r2SCAN gives La2Pd9Au in P4/mmm (remark: metallic, and in good metals electrons carry most of the heat) a B/G ratio of 3.28, a longitudinal acoustic velocity of 4.03 km/s, a S-wave velocity VS of 1.88 km/s, an average sound speed v_avg of 2.11 km/s, a Debye temperature TD of 242 K and a minimum phonon thermal conductivity of 0.64 W m-1 K-1. r2SCAN predicts that LiCaAl3N4 in I41/a has a formation enthalpy of -1.39 eV/atom. r2SCAN gives BaVS3 in Pnma, No. 62 a calculated E_gap of 0.78 eV. r2SCAN+rVV10 gives RbK2ScI6 in R3, No. 146 an energy above the hull (EAH) of 49 meV/atom, an E_coh per atom of 3.11 eV/atom, a density of 3.55 g cm⁻³ and a ΔHf (incl. SOC) of -1.537 eV/atom.